Q: What does r2SCAN give for Ag₄Al₃ (space group C2/m, #12)?
A: The theoretical band gap is 0.00 eV.

Q: What does HSE06 give for AuRhS₂ (space group P2/c, #13)?
A: The theoretical band gap is 1.02 eV.

Q: What does HSE06 give for K₂CuF₅ (space group P4/mmm, #123)?
A: The theoretical band gap is 3.63 eV.

Task: estimate the HSE06 result for Li₁₀Se₄S (space group R-3m, #166).
Answer: theoretical band gap 3.82 eV

Task: estimate the HSE06 result for KNa₂BO₃ (space group Pmmn, #59).
Answer: theoretical band gap 4.68 eV

Q: What does HSE06 give for formic acid (CH2O2) (space group Pna21)?
A: The theoretical band gap is 6.94 eV.

Task: estimate the HSE06 result for Ag₂SeF₆ (space group P4₂/mnm, #136).
Answer: theoretical band gap 4.18 eV

Task: estimate the r2SCAN result for Ti₅Ir₄Pt (space group P4/mmm, #123).
Answer: theoretical band gap 0.00 eV

Task: estimate the r2SCAN result for YPd₂Al₂ (space group I4/mmm, #139).
Answer: theoretical band gap 0.00 eV

Q: What does HSE06 give for La₂FeN₂ (space group I4/mmm, #139)?
A: The theoretical band gap is 0.00 eV.

Task: estimate the r2SCAN result for WCo₆Al₅ (space group Cmmm, #65).
Answer: theoretical band gap 0.00 eV

Task: estimate the r2SCAN+U result for V₂MoF₈ (space group C2/m, #12).
Answer: theoretical band gap 0.00 eV

Task: estimate the r2SCAN+rVV10 result for Cs4PaSe4 (space group I-42m).
Answer: theoretical band gap 0.87 eV

Task: estimate the r2SCAN result for Mg₄Pd₃Au₂ (space group C2/m, #12).
Answer: theoretical band gap 0.00 eV

Task: estimate the HSE06 result for In₂Po₅ (space group C2/m, #12).
Answer: theoretical band gap 0.73 eV

Q: What does r2SCAN give for BaRu2Al9 (space group P6/mmm)?
A: The theoretical band gap is 0.00 eV.

Task: estimate the r2SCAN+U result for CsScVF₆ (space group Imma, #74).
Answer: theoretical band gap 1.62 eV

Q: What does HSE06 give for C₁₄H₁₆Cl₂PtS₂ (space group P-1, #2)?
A: The theoretical band gap is 3.92 eV.

Task: estimate the HSE06 result for IrSbS (space group Pbca, #61).
Answer: theoretical band gap 2.09 eV

Task: estimate the HSE06 result for Na₃La₂YSe₆ (space group C2/m, #12).
Answer: theoretical band gap 2.77 eV

Q: What does HSE06 give for C9H13AgBr2N4S (space group P-1)?
A: The theoretical band gap is 4.14 eV.

Task: estimate the HSE06 result for Tb(NO₃)₃ (space group P2₁/c, #14) (remark: 4f levels left out).
Answer: theoretical band gap 5.35 eV

Task: estimate the HSE06 result for RbLiNpCl5 (space group C2/c).
Answer: theoretical band gap 3.86 eV

Task: estimate the HSE06 result for Y₂Ru₅GeSi₂ (space group P4/mbm, #127).
Answer: theoretical band gap 0.00 eV

Task: estimate the HSE06 result for Rb₂PaI₄Cl₂ (space group C2/m, #12).
Answer: theoretical band gap 3.22 eV

Task: estimate the HSE06 result for Sr₂CuUS₅ (space group Cmc2₁, #36).
Answer: theoretical band gap 1.03 eV

Q: What does HSE06 give for antifluorite dilithium polonide?
A: The theoretical band gap is 2.69 eV.

Q: What does r2SCAN give for CaZr(SO₄)₃ (space group R3c, #161)?
A: The theoretical band gap is 4.71 eV.

Q: What does HSE06 give for KGaGeSe₃ (space group Cmcm, #63)?
A: The theoretical band gap is 0.98 eV.

Task: estimate the HSE06 result for InIrSe₃ (space group R-3, #148).
Answer: theoretical band gap 1.23 eV

Task: estimate the HSE06 result for CePdGe (space group Pnma, #62).
Answer: theoretical band gap 0.00 eV

Q: What does r2SCAN+rVV10 give for LiAgIn₂I₄ (space group P2/m, #10)?
A: The theoretical band gap is 1.60 eV.